{"compound": "Cu₄Ga₃", "space_group": "R3̄", "method": "r2SCAN", "formation enthalpy [eV atom⁻¹]": -0.02}
{"compound": "BaP₆N₁₂H₄", "space_group": "Fmm2", "method": "r2SCAN", "formation enthalpy [eV atom⁻¹]": -0.68}
{"compound": "SrMg6Zn3", "space_group": "P21/m", "method": "r2SCAN", "formation enthalpy [eV atom⁻¹]": -0.10}
{"compound": "Y2Rh3GaGe4", "space_group": "P-4m2", "method": "r2SCAN", "formation enthalpy [eV atom⁻¹]": -0.78}
{"compound": "EuAl₂Ge", "space_group": "Pnma", "method": "r2SCAN", "formation enthalpy [eV atom⁻¹]": -0.50}
{"compound": "Ca₂MnPt₂", "space_group": "Immm", "method": "r2SCAN", "formation enthalpy [eV atom⁻¹]": -0.86}
{"compound": "Sr₁₂RhBi₆", "space_group": "R3̄", "method": "r2SCAN+rVV10", "formation enthalpy [eV atom⁻¹]": -0.84}
{"compound": "AgCuZnF₆", "space_group": "P3̄1c", "method": "r2SCAN", "formation enthalpy [eV atom⁻¹]": -1.91}
{"compound": "La₃Ag₅Al₆", "space_group": "Pmmn", "method": "r2SCAN", "formation enthalpy [eV atom⁻¹]": -0.35}
{"compound": "Ba4SnI4", "space_group": "C2/m", "method": "r2SCAN+rVV10", "formation enthalpy [eV atom⁻¹]": -1.65}
{"compound": "Ba₅Gd₈Zn₄O₂₁", "space_group": "I4/m", "method": "r2SCAN", "formation enthalpy [eV atom⁻¹]": -3.08}
{"compound": "Cr6GaAl", "space_group": "Pm-3", "method": "r2SCAN", "formation enthalpy [eV atom⁻¹]": 0.00}
{"compound": "Zr4FeCo", "space_group": "I422", "method": "r2SCAN", "formation enthalpy [eV atom⁻¹]": -0.07}
{"compound": "AlGePo", "space_group": "R3̄m", "method": "r2SCAN+rVV10", "formation enthalpy [eV atom⁻¹]": -0.17}
{"compound": "Pt₄Ga₃Ge", "space_group": "Pm", "method": "r2SCAN", "formation enthalpy [eV atom⁻¹]": -0.66}
{"compound": "ScPdAuZn", "space_group": "F4̄3m", "method": "r2SCAN", "formation enthalpy [eV atom⁻¹]": -0.71}